Simulation summary

α-quartz SiO₂(0001) originally carrying 9.7 geminal silanols per square nanometre, with Cl in place of OH at 9.7 per square nanometre, recoil ejection of OSiCl3 from the surface, surface-normal impulse toward the vacuum on all of OSiCl₃, linked to the slab by 1 O–Si bond, its O located 2.95 Å below the uppermost atom, 1.44 nm² cell at 0 K; r²SCAN molecular dynamics (remark: not checked against measurements); estimated outward kinetic energy E_k retained by OSiCl₃ after ejection by a recoil of 21.11 eV: 3.66 eV; estimated outward kinetic energy E_k retained by OCl₃Si after ejection by a recoil of 22.3 eV: 6.34 eV; estimated outward kinetic energy E_k retained by OSiCl₃ after ejection by a recoil of 24.88 eV: 10.46 eV; estimated outward kinetic energy E_k retained by OSiCl₃ after ejection by a recoil of 30.97 eV: 18.92 eV